Computed values

HSE run on Se2Ti [Fd-3m, No. 227] (remark: without LO-TO splitting) finished: highest phonon wavenumber at q = 0 (without LO–TO splitting) = 320 1/cm
GGA-PBEsol run on AgAl2AuO4 [P-6m2, No. 187], at 10 GPa (remark: without LO-TO splitting) finished: highest phonon wavenumber at q = 0 (without LO–TO splitting) = 819 1/cm
GGA-PBEsol run on AlB2As3 [I-4m2], at 5 GPa (remark: without LO-TO splitting) finished: highest phonon wavenumber at q = 0 (without LO–TO splitting) = 676 1/cm
r²SCAN run on Ge2Ti2VZr [P-4m2, No. 115] (remark: without LO-TO splitting) finished: highest phonon wavenumber at q = 0 (without LO–TO splitting) = 329 1/cm
r²SCAN run on NbO6SnTa [Cm, No. 8], -1% biaxial strain in the (001) plane (remark: without LO-TO splitting) finished: highest phonon wavenumber at q = 0 (without LO–TO splitting) = 857 1/cm
r²SCAN run on BaMgAu [P4/nmm] (remark: without LO-TO splitting) finished: highest phonon wavenumber at q = 0 (without LO–TO splitting) = 251 1/cm
GGA-PBEsol run on Cl2HfI4K2 [C2/m, No. 12], +1.2% uniaxial strain along [001] (remark: without LO-TO splitting) finished: highest phonon wavenumber at q = 0 (without LO–TO splitting) = 292 1/cm
PET-MAD-S 1.6+D3(BJ) (machine-learned potential) run on AgAl2CuSe4 [I-42m, No. 121] (remark: without LO-TO splitting) finished: highest phonon wavenumber at q = 0 (without LO–TO splitting) = 391 1/cm
vdW-DF run on NiAs-type BiRh [P63/mmc, No. 194] (remark: without LO-TO splitting) finished: highest phonon wavenumber at q = 0 (without LO–TO splitting) = 163 1/cm
MACE-MPA-0 (machine-learned potential) run on AsAuTe4 [C2/m, No. 12] (remark: without LO-TO splitting) finished: highest phonon wavenumber at q = 0 (without LO–TO splitting) = 143 1/cm
GGA-PBEsol run on CuMo3 [P2/m, No. 10] (remark: without LO-TO splitting) finished: highest phonon wavenumber at q = 0 (without LO–TO splitting) = 239 1/cm
PET-OMat-S (machine-learned potential) run on Bi2CeLi3 [P-3m1, No. 164] (remark: without LO-TO splitting) finished: highest phonon wavenumber at q = 0 (without LO–TO splitting) = 345 1/cm